Computed values

* orthorhombic SrCdSnSe4 (Ama2, no. 40): r2SCAN+rVV10 lattice thermal conductivity along a at 300 K by the Boltzmann equation in r2SCAN 0.93 W/(m K), lattice thermal conductivity along b at 300 K by the Boltzmann equation in r2SCAN 0.83 W/(m K), lattice thermal conductivity along c at 300 K by the Boltzmann equation in r2SCAN 1.25 W/(m K), free path beyond which half of the heat is carried at 300 K by the Boltzmann equation in r2SCAN 31.7 nm, mean lattice thermal conductivity with one isotope of each element at 300 K by the Boltzmann equation in r2SCAN 1.01 W/(m K), share of the heat-carrying phonons' scattering that is by four-phonon collisions at 300 K by the Boltzmann equation in r2SCAN 10.0 %
* tetragonal Ga4GeSb2Se (I-42m, no. 121): r2SCAN+rVV10 lattice thermal conductivity along a at 300 K by the Boltzmann equation in r2SCAN 10.28 W/(m K), lattice thermal conductivity along b at 300 K by the Boltzmann equation in r2SCAN 10.28 W/(m K), lattice thermal conductivity along c at 300 K by the Boltzmann equation in r2SCAN 9.36 W/(m K), free path beyond which half of the heat is carried at 300 K by the Boltzmann equation in r2SCAN 99.8 nm, mean lattice thermal conductivity with one isotope of each element at 300 K by the Boltzmann equation in r2SCAN 10.15 W/(m K), share of the heat-carrying phonons' scattering that is by four-phonon collisions at 300 K by the Boltzmann equation in r2SCAN 11.0 %